Cs2CaZn2S4 [C2/m, monoclinic], +1% uniaxial strain along [010]
functional: r2SCAN+D3(BJ)-ATM
remark: doubtful
directional harmonic mean hole mass ⟨1/m_h*⟩⁻¹: 0.896 m₀

SrBi2S4 [R-3m, rhombohedral]
functional: MS1
directional harmonic mean hole mass ⟨1/m_h*⟩⁻¹: 0.905 m₀

SnSi3O6 [R3, rhombohedral], on the lattice of SnGe3O6
functional: LDA
directional harmonic mean hole mass ⟨1/m_h*⟩⁻¹: 0.634 m₀

Sc3GaAl2N6 [Cm, monoclinic], -0.8% uniaxial strain along [001]
functional: PBEsol
directional harmonic mean hole mass ⟨1/m_h*⟩⁻¹: 0.564 m₀
energy relative to the unstrained structure: 0.638 meV per atom
longitudinal stress in uniaxial tension (+) or compression (−): -1.974 GPa